formula & space group & case & theory & remark & result \\
\hline
TiNiP & Pnma, No. 62 & H_{i} & r2SCAN & - & binding energy of one added H atom -0.66 eV; volume that one added H atom takes up 1.3 Å³; change of the cell's net moment with one H atom added 0.00 μB \\
Co13Ir2 & P-1, No. 2 & H_{i} & r2SCAN & - & binding energy of one added H atom -0.34 eV; volume that one added H atom takes up 2.2 Å³; change of the cell's net moment with one H atom added -0.21 μB; net moment lost on adding one H atom 0.21 μB \\
Ti3P-type Nb3Si & - & H_{i} & r2SCAN & - & binding energy of one added H atom 0.49 eV; volume that one added H atom takes up 2.4 Å³; change of the cell's net moment with one H atom added 0.00 μB \\
SrAg5 & P6/mmm, No. 191 & H_{i} & r2SCAN & - & binding energy of one added H atom -0.19 eV; volume that one added H atom takes up 1.6 Å³; change of the cell's net moment with one H atom added 0.00 μB \\
MnFe3Si4 & R3, No. 146 & H_{i} & r2SCAN & - & binding energy of one added H atom -0.60 eV; volume that one added H atom takes up 1.4 Å³; change of the cell's net moment with one H atom added -1.06 μB; net moment lost on adding one H atom 1.06 μB \\
Ba2Pd9Sb3 & C2/c, No. 15 & H_{i} & r2SCAN & - & binding energy of one added H atom 0.05 eV; volume that one added H atom takes up 0.3 Å³; change of the cell's net moment with one H atom added 0.00 μB \\
β1-NiZn & P4/mmm & interstitial H & r2SCAN & - & binding energy of one added H atom -0.32 eV; volume that one added H atom takes up 3.0 Å³; change of the cell's net moment with one H atom added 0.00 μB \\
Pd16B3 & C2/c & interstitial H & r2SCAN & - & binding energy of one added H atom 0.13 eV; volume that one added H atom takes up 3.8 Å³; change of the cell's net moment with one H atom added 0.00 μB \\
TiCu2P & I4_1/amd, No. 141 & H_{i} & r2SCAN & in a cell of 32 atoms & binding energy of one added H atom -0.49 eV; volume that one added H atom takes up 2.6 Å³ \\
LaMgGa & P-62m, No. 189 & H_{i} & r2SCAN & - & binding energy of one added H atom 0.37 eV; volume that one added H atom takes up 2.1 Å³; change of the cell's net moment with one H atom added 0.00 μB \\
DyMg2Cu9 & P6_3/mmc, No. 194 & H_{i} & r2SCAN & 4f moments left out & binding energy of one added H atom -0.17 eV; volume that one added H atom takes up 2.6 Å³; change of the cell's net moment with one H atom added 0.00 μB \\
UMg16Al12 & I-43m, No. 217 & H_{i} & r2SCAN & - & binding energy of one added H atom -0.25 eV; volume that one added H atom takes up 2.9 Å³; change of the cell's net moment with one H atom added 0.03 μB \\